At the PBEsol level, YScO₄ (yttrium scandium oxide) [Cm, No. 8] shows a median of the optical transition energies of 8.108 eV.
According to MN12-SX, KAlSeS [C2, No. 5] has a median of the optical transition energies of 7.234 eV.
According to HSE06, LaLu3W6O24 [P1] has a median of the optical transition energies of 9.673 eV.
According to EV93, ordered LiHf₀.₇₅Ti₀.₂₅RhPb [P4̄3m, No. 215] has a median of the optical transition energies of 2.848 eV.
At the LC-ωPBE level, Na₂Te₂AsPO₁₀ [P1, No. 1] shows a median of the optical transition energies of 15.91 eV.
At the r2SCAN level, ordered Ba₀.₅Sr₀.₅LaCuS₃ [Amm2, No. 38] shows a median of the optical transition energies of 5.992 eV.
At the r2SCAN level, MgPtO₃ (magnesium platinum oxide) [R3c, No. 161] shows a median of the optical transition energies of 4.099 eV.
According to HSE12, Na₂Li₂HfO₄ (sodium lithium hafnium oxide) [P1̄, No. 2] has a median of the optical transition energies of 11.08 eV.
According to rev-vdW-DF2, AgGaP₂S₆ [C2, No. 5] has a median of the optical transition energies of 5.042 eV.
At the evGW0@r2SCAN level, LaBiO₂IBr [Imm2, No. 44] shows a median of the optical transition energies of 7.612 eV.
According to HSE06, Li₂ZnGeS₄ [C2, No. 5] has a median of the optical transition energies of 7.553 eV.
At the r2SCAN level, a neutral O monovacancy (next to 1 Bi and 1 Sc) in ScBiO₃ (scandium bismuth oxide) [P1̄, No. 2] (30-atom host supercell) shows a median of the optical transition energies of 5.890 eV.